Within r²SCAN, TiBaO3 in No. 99 (tetragonal perovskite structure, in tension along [001], other stresses relaxed) (remark: in r2SCAN the structure is unstable, or nearly so, even before it's strained; the structure may change to another form before the highest stress) is found to have a smallest barium–oxygen separation at maximum stress between atoms that were neighbours at zero strain of 2.65 Å, a longest Ba-O distance at maximum stress among pairs that are neighbours in the undeformed lattice of 3.22 Å, a smallest titanium–oxygen separation at maximum stress between atoms that were neighbours at zero strain of 1.79 Å and a longest Ti-O distance at maximum stress among pairs that are neighbours in the undeformed lattice of 1.99 Å. gaseous Ba(OAc)2 was studied in PBE0-D3(BJ), where its shortest Ba-O distance, centre to ligand equals 2.576 Å, its max. Ba-O bond length (central atom to ligand) equals 2.587 Å, its intrinsic atomic orbital charge on the central Ba equals 1.89 e and its Bader charge of the central Ba atom equals 1.71 e.